VSe2 (P-3m1), 2D sheet, 2 layers by DFT (LDA) => density of states within about 0.2 eV of the Fermi level 0.773 states/eV per atom, largest spin moment on one atom 0.000 μB